Computed values

Calculations on a substitutional Nb impurity at the Zn site in ordered ZnSe$_{0.25}$S$_{0.75}$ (No. 215) (an ordered alloy) with r2SCAN yield a Bader charge of the Nb atom in charge state +3 of 1.96 e, a Bader charge of the Nb atom in charge state +2 of 1.80 e, a Bader charge of the Nb atom in charge state +1 of 1.58 e and a Bader charge of the Nb atom in charge state 0 of 1.30 e.